DFT results

We ran r²SCAN+U on CuZnW2O8 (P1, triclinic) and found that its Cu-site Vzz is -21.8 ×10²¹ V/m², its EFG asymmetry parameter η at the Cu site is 0.11, its absolute value of eQV_zz/h at the copper nucleus is 116 MHz, its highest zero-field quadrupole resonance frequency of the Cu nuclei is 58.1 MHz, its Zn-site Vzz is 3.91 ×10²¹ V/m² and its EFG asymmetry parameter η at the Zn site is 0.35. When niobium pyrophosphate (P21, monoclinic) is calculated with r2SCAN, the Nb-site Vzz is 9.97 ×10²¹ V/m², the EFG asymmetry parameter η at the Nb site is 0.26, the absolute value of eQV_zz/h at the niobium nucleus is 77.1 MHz and the highest zero-field quadrupole resonance frequency of the Nb nuclei is 12.8 MHz. When TiCoPtCu (Pmmm) is calculated with r2SCAN, the Ti-site Vzz is -1.34 ×10²¹ V/m², the EFG asymmetry parameter η at the Ti site is 0.87, the absolute value of eQV_zz/h at the titanium nucleus is 8.00 MHz, the highest zero-field quadrupole resonance frequency of the Ti nuclei is 1.57 MHz, the Co-site Vzz is -3.24 ×10²¹ V/m² and the EFG asymmetry parameter η at the Co site is 0.64. We ran r2SCAN on Sc2NiIr (P4/mmm) and found that its Sc-site Vzz is -0.41 ×10²¹ V/m², its EFG asymmetry parameter η at the Sc site is 0.00, its absolute value of eQV_zz/h at the scandium nucleus is 2.16 MHz, its highest zero-field quadrupole resonance frequency of the Sc nuclei is 0.462 MHz and its Ni-site Vzz is -0.03 ×10²¹ V/m². We ran r2SCAN on ordered In0.125Ga0.875As (F-43m, cubic) and found that its In-site Vzz is 0.00 ×10²¹ V/m². We ran r2SCAN on BaAu3In4 (P4/mmm, tetragonal) and found that its Ba-site Vzz is 8.17 ×10²¹ V/m², its EFG asymmetry parameter η at the Ba site is 0.00, its absolute value of eQV_zz/h at the barium nucleus is 46.6 MHz, its highest zero-field quadrupole resonance frequency of the Ba nuclei is 23.3 MHz, its In-site Vzz is 3.77 ×10²¹ V/m² and its EFG asymmetry parameter η at the In site is 0.90. When Sr2Pb2CuFeO6 (Pnc2, orthorhombic) is calculated with r²SCAN+U, the Sr-site Vzz is -1.64 ×10²¹ V/m², the EFG asymmetry parameter η at the Sr site is 0.36, the absolute value of eQV_zz/h at the strontium nucleus is 12.1 MHz, the highest zero-field quadrupole resonance frequency of the Sr nuclei is 2.00 MHz, the Pb-site Vzz is -43.3 ×10²¹ V/m² and the EFG asymmetry parameter η at the Pb site is 0.59. We ran r2SCAN on BaGaAsF (P4/nmm, tetragonal) and found that its Ba-site Vzz is 5.84 ×10²¹ V/m², its EFG asymmetry parameter η at the Ba site is 0.00, its absolute value of eQV_zz/h at the barium nucleus is 33.4 MHz, its highest zero-field quadrupole resonance frequency of the Ba nuclei is 16.7 MHz, its Ga-site Vzz is -1.56 ×10²¹ V/m² and its EFG asymmetry parameter η at the Ga site is 0.00.